First-principles data

formula & space group & theory & result \\
\hline
C₇H₁₆ClN₃SSn & P-1 & r²SCAN+rVV10 & ΔHf -0.17 eV atom⁻¹ \\
Na2FeSnO4 & P2/m & r²SCAN+U shifted to the HSE06 gap & refractive index at 589 nm normal to the ab plane 1.87; refractive index along the b axis at 589 nm 1.98; refractive index na at 589 nm 2.05 \\
sodium amidoborane & Pbca & r²SCAN+rVV10 & electron m* (∥ b) 0.66 mₑ; electron mass parallel to the c-axis 0.72 mₑ; electron effective mass along the a axis 0.82 mₑ \\
Rb₂Mg₃SiAs₄ & C222 & r²SCAN+rVV10 & Pugh's ratio B/G 1.54; longitudinal acoustic velocity 3.82 km s⁻¹; vt 2.26 km s⁻¹; mean acoustic wave velocity 2.50 km s⁻¹; Debye temperature θD 249 K; κ_min 0.52 W/m·K \\